Simulation summary

Compound & Symmetry & Case & Theory & Remark & Mean phonon-defect scattering rate from the mass change alone (2 THz) [ns⁻¹] & Mean phonon-defect scattering rate from the mass change alone (3 THz) [ns⁻¹] & Mean phonon-defect scattering rate from the mass change alone (4 THz) [ns⁻¹] & Mean phonon-defect scattering rate from the mass change alone (6 THz) [ns⁻¹] & Mean phonon-defect scattering rate from the mass change alone (8 THz) [ns⁻¹] & Mean phonon-defect scattering rate from the mass change alone (12 THz) [ns⁻¹] \\
\hline
3C-silicon carbide & F$\bar{4}$3m & Pt$_\text{C}$ defect, neutral, 1e20 defects/cm³ & PBEsol (partly with r²SCAN force constants) + T-matrix and Boltzmann transport & the same calculation in r2SCAN missed its lab check; from a small supercell, whose images affect the defect strongly & 5.7 & 96 & 820 & 110 & 65 & 95 \\